Relaxed structures from a DFT study of Be on Ga's site next to Fe on Ga's site in Ga2O3 (C2/m); on the Ga site with 4 O at a mean 1.84 Å and the Ga site with 6 O at a mean 2.00 Å

They can include metastable forms, forms that only their symmetry keeps from distorting, and reference structures, such as a clean host or a free molecule. Many lattices were held, and may come from another functional. Learned potentials proposed many of the starting structures, and made any amorphous part.

A supercell with the defect (1 Be, 1 Fe, 66 Ga and 102 O atoms, charge -1, net moment 5 μB), relaxed in HSE06:
170
Lattice="-3.3507 -4.5598 -11.2842 -1.3888 -12.1593 5.641 -10.8679 6.0797 -5.6454" pbc="T T T"
Ga -13.529 1.52 -15.268
O -13.056 -4.562 -13.48
O -13.079 -1.516 -13.491
O -13.08 1.515 -13.494
Ga -10.184 -3.015 -12.935
Ga -10.173 0.05 -12.944
O -9.199 -4.546 -12.657
O -9.192 -1.487 -12.661
Ga -13.4 -6.078 -12.307
Ga -13.395 -3.041 -12.318
Ga -13.417 0 -12.332
O -5.387 -4.56 -11.666
O -11.525 -2.995 -11.652
O -11.518 0.016 -11.653
O -11.521 -6.102 -11.621
O -13.565 -7.589 -10.896
O -7.438 -6.084 -10.926
O -13.592 -4.567 -10.917
O -7.438 -3.033 -10.929
O -13.578 -1.513 -10.917
Ga -11.678 -10.622 -10.235
Ga -5.553 -6.082 -10.248
Ga -5.554 -3.038 -10.249
Ga -11.674 -1.53 -10.244
Ga -11.678 1.525 -10.244
Ga -11.688 -7.56 -10.144
Fe -11.691 -4.621 -10.094
O -9.757 -7.597 -9.921
O -3.644 -6.081 -9.918
O -9.732 -4.563 -9.911
O -9.76 -1.527 -9.912
O -9.765 1.513 -9.909
Ga -8.781 -9.117 -9.626
Ga -8.768 -6.086 -9.603
Ga -8.765 -3.042 -9.618
Ga -8.782 -0.006 -9.618
O -12.01 -12.148 -9.081
O -12.012 -9.116 -9.067
O -5.885 -7.607 -9.088
O -5.894 -4.559 -9.091
O -5.896 -1.519 -9.08
O -12.009 -0.006 -9.085
O -12.009 3.049 -9.101
O -12.021 -3.021 -9.048
O -11.959 -6.099 -8.914
O -8.334 -12.144 -7.85
O -8.347 -9.098 -7.847
O -8.26 -6.081 -7.849
O -8.342 -3.058 -7.837
O -8.333 -0.013 -7.842
Ga -5.434 -10.643 -7.305
Ga -11.541 -9.003 -7.294
Ga -5.455 -7.604 -7.303
Be -11.491 -6.084 -7.287
Ga -5.465 -4.561 -7.307
Ga -11.533 -3.143 -7.279
Ga -5.419 -1.511 -7.303
Ga -11.555 -0.043 -7.309
Ga -11.562 3.025 -7.328
O -4.449 -12.167 -7.017
O -10.588 -10.579 -7.016
O -4.45 -9.12 -7.017
O -10.62 -7.454 -7.021
O -4.467 -6.08 -7.017
O -10.623 -4.703 -7.03
O -4.46 -3.049 -7.019
O -10.58 -1.57 -7.004
O -10.582 1.497 -7.018
O -10.58 4.549 -7.015
Ga -8.671 -13.671 -6.701
Ga -8.68 -10.619 -6.694
Ga -8.733 -7.568 -6.699
Ga -8.735 -4.59 -6.697
Ga -2.542 -3.041 -6.692
Ga -8.67 -1.537 -6.682
Ga -8.667 1.51 -6.682
O -12.831 -6.081 -6.075
O -6.779 -13.676 -6.02
O -6.784 -10.634 -6.015
O -12.902 -9.116 -6.018
O -6.791 -7.603 -6.005
O -6.79 -4.554 -6.001
O -6.772 -1.519 -6.007
O -6.77 1.514 -6.008
O -8.835 -12.153 -5.28
O -8.844 -9.113 -5.28
O -8.823 -6.076 -5.269
O -2.707 -4.561 -5.278
O -8.839 -3.041 -5.273
O -2.692 -1.522 -5.295
O -8.828 -0.002 -5.271
O -8.83 3.037 -5.273
Ga -13.036 -7.574 -4.669
Ga -6.953 -12.154 -4.6
Ga -6.955 -9.104 -4.607
Ga -6.947 -6.073 -4.604
Ga -6.941 -3.043 -4.599
Ga -6.932 0 -4.588
Ga -6.936 3.044 -4.593
O -5.038 -15.202 -4.282
O -5.047 -12.159 -4.282
O -5.045 -9.106 -4.278
O -11.146 -7.61 -4.256
O -5.035 -6.073 -4.27
O -11.143 -4.549 -4.256
O -5.025 -3.032 -4.273
O -11.153 -1.516 -4.259
O -5.019 0.001 -4.274
O -11.153 1.515 -4.272
Ga -4.06 -13.679 -3.989
Ga -4.072 -10.633 -3.993
Ga -10.169 -9.128 -3.972
Ga -4.05 -7.594 -3.979
Ga -10.176 -6.08 -3.993
Ga -4.046 -4.555 -3.982
Ga -10.163 -3.033 -3.963
Ga -4.023 -1.516 -3.995
Ga -10.164 0 -3.969
Ga -10.175 3.04 -3.98
O -7.283 -10.632 -3.438
O -7.289 -7.592 -3.435
O -7.28 -4.554 -3.431
O -7.279 -1.519 -3.429
O -7.274 1.526 -3.435
O -3.607 -13.699 -2.223
O -3.602 -10.62 -2.229
O -9.716 -9.131 -2.198
O -3.597 -7.595 -2.206
O -9.722 -6.083 -2.21
O -3.587 -4.558 -2.208
O -9.71 -3.036 -2.19
O -3.588 -1.516 -2.213
O -3.593 1.525 -2.214
Ga -6.808 -10.648 -1.663
Ga -6.828 -7.596 -1.664
Ga -6.834 -4.554 -1.652
Ga -6.838 -1.514 -1.642
O -5.808 -12.159 -1.382
O -5.84 -9.115 -1.373
O -5.84 -6.076 -1.373
O -11.962 -4.565 -1.369
O -5.838 -3.035 -1.375
Ga -3.831 -12.159 -1.085
Ga -3.924 -9.121 -1.053
Ga -10.057 -7.601 -1.05
Ga -3.928 -3.036 -1.052
Ga -3.932 0.003 -1.057
Ga -3.927 -6.079 -1.047
Ga -10.044 -4.561 -1.04
O -2.032 -9.121 -0.366
O -8.168 -7.603 -0.366
O -2.032 -6.089 -0.367
O -8.169 -4.573 -0.357
O -2.033 -3.047 -0.376
O -4.079 -10.64 0.344
O -4.089 -7.6 0.362
O -10.223 -6.08 0.368
O -4.088 -4.564 0.362
Ga -2.166 -10.672 0.979
Ga -2.197 -7.615 1.046
Ga -2.196 -4.568 1.04
O -6.409 -9.122 1.366
O -6.412 -6.079 1.366
Ga -5.41 -10.641 1.643
Ga -5.429 -7.599 1.657
O -2.528 -12.162 2.181
O -2.535 -9.139 2.189
O -2.541 -6.085 2.204
Ga -2.08 -12.166 3.957
Ga -2.085 -9.129 3.961
